Simulation summary

Q: What does r2SCAN+rVV10 give for Mo_4/SiO<sub>2</sub>(101) (α-cristobalite, 2.4 OSiMe3 nm⁻², 2.4 OH nm⁻²) (lowest heaped or upright form) (remark: may include a change of the surface itself; an atom lies within the surface)?
A: The d<sub>min</sub>(Mo-Mo) in the cluster is 2.09 angstrom, the shortest adsorbate–H(surface) distance is 2.10 angstrom, the net Bader charge of the cluster is 0.36 e, the Σm_Hirshfeld over the cluster atoms (spin only) is 0.1 μB and the adhesion energy relative to the free cluster frozen in its supported geometry (positive = bound) is 2.19 eV.

Q: What does RPBE give for 6-atom Mo cluster on the Co(0001) surface (lowest flat-lying form)?
A: The d<sub>min</sub>(Mo-Mo) in the cluster is 2.25 angstrom, the shortest adsorbate–Co(surface) distance is 2.48 angstrom, the net Bader charge of the cluster is 0.86 e, the Σm_Hirshfeld over the cluster atoms (spin only) is 0.5 μB and the adhesion energy relative to the free cluster frozen in its supported geometry (positive = bound) is 11.84 eV.

Q: What does r2SCAN+rVV10 give for a 5-atom Mo cluster on bare GaN(10-10) (lowest heaped or upright form)?
A: The d<sub>min</sub>(Mo-Mo) in the cluster is 2.11 angstrom, the shortest adsorbate–N(surface) distance is 2.14 angstrom, the net Bader charge of the cluster is 1.54 e, the Σm_Hirshfeld over the cluster atoms (spin only) is 0.8 μB and the adhesion energy relative to the free cluster frozen in its supported geometry (positive = bound) is 9.23 eV.

Task: estimate the r2SCAN+rVV10 result for a 4-atom Mo cluster on the β-Si<sub>3</sub>N<sub>4</sub>(10-10) surface terminated by 4.5 NH<sub>2</sub> and 4.5 NH per nm² (lowest flat-lying form) (remark: may include a change of the surface itself).
Answer: d<sub>min</sub>(Mo-Mo) in the cluster 2.24 angstrom, shortest adsorbate–H(surface) distance 2.26 angstrom, net Bader charge of the cluster 0.18 e, Σm_Hirshfeld over the cluster atoms (spin only) 1.7 μB and adhesion energy relative to the free cluster frozen in its supported geometry (positive = bound) 3.84 eV

Task: estimate the r2SCAN+rVV10 result for a 6-atom Mo cluster on bare rutile TiO2(110) (lowest heaped or upright form) (remark: depends on the slab's thickness).
Answer: d<sub>min</sub>(Mo-Mo) in the cluster 2.35 angstrom, shortest adsorbate–O(surface) distance 2.10 angstrom, net Bader charge of the cluster 2.45 e, Σm_Hirshfeld over the cluster atoms (spin only) 0.0 μB and adhesion energy relative to the free cluster frozen in its supported geometry (positive = bound) 10.57 eV

Task: estimate the r2SCAN+rVV10 result for Mo_3/m-HfO<sub>2</sub>(-111) (clean surface) (lowest flat-lying form) (remark: the flat form isn't level).
Answer: d<sub>min</sub>(Mo-Mo) in the cluster 2.16 angstrom, shortest adsorbate–O(surface) distance 2.09 angstrom, net Bader charge of the cluster 0.62 e, Σm_Hirshfeld over the cluster atoms (spin only) 0.0 μB and adhesion energy relative to the free cluster frozen in its supported geometry (positive = bound) 5.20 eV

Q: What does r2SCAN+rVV10 give for molybdenum cluster (n = 4) on a monolayer MoSe<sub>2</sub> support (lowest flat-lying form)?
A: The d<sub>min</sub>(Mo-Mo) in the cluster is 2.26 angstrom, the shortest adsorbate–Se(surface) distance is 2.56 angstrom, the net Bader charge of the cluster is 0.88 e, the Σm_Hirshfeld over the cluster atoms (spin only) is 0.0 μB and the adhesion energy relative to the free cluster frozen in its supported geometry (positive = bound) is 3.00 eV.

Q: What does r2SCAN+rVV10 give for 5-atom Mo cluster on the Ta(110) surface (lowest flat-lying form)?
A: The d<sub>min</sub>(Mo-Mo) in the cluster is 2.42 angstrom, the shortest adsorbate–Ta(surface) distance is 2.45 angstrom, the net Bader charge of the cluster is -1.65 e, the Σm_Hirshfeld over the cluster atoms (spin only) is 0.0 μB and the adhesion energy relative to the free cluster frozen in its supported geometry (positive = bound) is 18.65 eV.

Q: What does r2SCAN+rVV10 give for 2-atom Mo cluster on the Cu(111) surface (lowest flat-lying form)?
A: The d<sub>min</sub>(Mo-Mo) in the cluster is 2.04 angstrom, the shortest adsorbate–Cu(surface) distance is 2.53 angstrom, the net Bader charge of the cluster is 0.58 e, the Σm_Hirshfeld over the cluster atoms (spin only) is 0.0 μB and the adhesion energy relative to the free cluster frozen in its supported geometry (positive = bound) is 4.52 eV.

Task: estimate the r2SCAN+rVV10 result for Mo ad-cluster of 6 atoms on Mo(110) (lowest heaped or upright form).
Answer: d<sub>min</sub>(Mo-Mo) in the cluster 2.32 angstrom, shortest adsorbate–Mo(surface) distance 2.40 angstrom, net Bader charge of the cluster -0.36 e, Σm_Hirshfeld over the cluster atoms (spin only) 0.0 μB and adhesion energy relative to the free cluster frozen in its supported geometry (positive = bound) 20.41 eV

Q: What does r2SCAN+rVV10 give for a 2-atom Mo cluster on a free monolayer of MoS2, with one top S in 16 missing (lowest heaped or upright form)?
A: The d<sub>min</sub>(Mo-Mo) in the cluster is 2.00 angstrom, the shortest adsorbate–S(surface) distance is 2.57 angstrom, the net Bader charge of the cluster is 0.77 e, the Σm_Hirshfeld over the cluster atoms (spin only) is 1.3 μB and the adhesion energy relative to the free cluster frozen in its supported geometry (positive = bound) is 1.87 eV.

Q: What does DFT (PBEsol) give for Mo_2 cluster on the clean Ti-terminated TiN(111) surface (lowest flat-lying form) (remark: includes a change of the slab's own moment; the program warned about an electronic state; the slab's magnetism may be an artefact)?
A: The d<sub>min</sub>(Mo-Mo) in the cluster is 2.13 angstrom, the shortest adsorbate–Ti(surface) distance is 2.56 angstrom, the net Bader charge of the cluster is -1.12 e, the Σm_Hirshfeld over the cluster atoms (spin only) is 0.0 μB and the adhesion energy relative to the free cluster frozen in its supported geometry (positive = bound) is 7.59 eV.